Simulation summary

[HSE06 on r2SCAN+rVV10 geometries] antipolar Pbca phase of HfO₂ with Sr substituted on 6.25% of the cation sites and 3.12% of the O sites vacant for charge compensation, clamped to the polar phase's (111) plane at +2% biaxial strain, in its own lowest orientation, one quasi-random Hf30Sr2O62 cell (remark: not checked against measurements; the polar phase is strongly distorted): ΔE_HOMO relative to the polar Pca2_1 film, aligned at the anions = -0.11 eV, conduction band minimum relative to that of the polar Pca21 film (aligned at the anions) = 0.09 eV
[HSE06 on r2SCAN+rVV10 geometries] polar Pca2₁ phase of ZrO₂ with 6.25 cat.% In and compensating vacancies on 1.56% of O sites, clamped to the polar phase's (001) plane at 0% biaxial strain, in its own lowest orientation, one quasi-random Zr30In2O63 cell (remark: not checked against measurements): ΔE_HOMO relative to the polar Pca2_1 film, aligned at the anions = 0.00 eV, conduction band minimum relative to that of the polar Pca21 film (aligned at the anions) = 0.00 eV
[HSE06 on r2SCAN+rVV10 geometries] polar orthorhombic (Pca21) Hf0.5Zr0.5O2 with Ba on 3.12% of the cation sites and compensating vacancies on 1.56% of the O sites, clamped to the polar phase's (001) plane at 0% biaxial strain, in its own lowest orientation, one quasi-random Zr16Hf15BaO63 cell (remark: not checked against measurements): ΔE_HOMO relative to the polar Pca2_1 film, aligned at the anions = 0.00 eV, conduction band minimum relative to that of the polar Pca21 film (aligned at the anions) = 0.00 eV
[HSE06 on r2SCAN+rVV10 geometries] polar Pca2₁ phase of Hf₀.₅Zr₀.₅O₂ with 6.25 cat.% Er and compensating vacancies on 1.56% of O sites, clamped to the polar phase's (001) plane at 0% biaxial strain, in its own lowest orientation, one quasi-random Hf15Zr15Er2O63 cell (remark: not checked against measurements; 4f levels left out): ΔE_HOMO relative to the polar Pca2_1 film, aligned at the anions = 0.00 eV, conduction band minimum relative to that of the polar Pca21 film (aligned at the anions) = 0.00 eV
[HSE06 on r2SCAN+rVV10 geometries] polar orthorhombic (Pca21) HfO2 with Y on 6.25% of the cation sites and compensating vacancies on 1.56% of the O sites, clamped to the polar phase's (001) plane at -1% biaxial strain, in its own lowest orientation, one quasi-random Hf30Y2O63 cell (remark: not checked against measurements): ΔE_HOMO relative to the polar Pca2_1 film, aligned at the anions = 0.00 eV, conduction band minimum relative to that of the polar Pca21 film (aligned at the anions) = 0.00 eV
[HSE06 on r2SCAN+rVV10 geometries] polar orthorhombic ZrO₂ with Ce substituting for 12.5% of the cations, clamped to the polar phase's (111) plane at +2% biaxial strain, in its own lowest orientation, one quasi-random Zr28Ce4O64 cell (remark: not checked against measurements): ΔE_HOMO relative to the polar Pca2_1 film, aligned at the anions = 0.00 eV, conduction band minimum relative to that of the polar Pca21 film (aligned at the anions) = 0.00 eV